Calculated properties

## SnSiO4 in I41/amd
DD-r2SCANH with spin-orbit coupling results
E$_{g}$^dir − E$_{g}$ (DD-r2SCANH): 0.00 eV

## Hf$_{2}$CN$_{4}$ in P$\bar{3}$m1
DD-r2SCANH with spin-orbit coupling results
E$_{g}$^dir − E$_{g}$ (DD-r2SCANH): 0.33 eV

## PtSrH$_{3}$ in C2/c
DD-r2SCANH with spin-orbit coupling results
E$_{g}$^dir − E$_{g}$ (DD-r2SCANH): 0.11 eV

## Rb$_{2}$ErSeO$_{3}$F$_{3}$ in R3m
DD-r2SCANH results
remark: 4f levels left out
E$_{g}$^dir − E$_{g}$ (DD-r2SCANH): 0.00 eV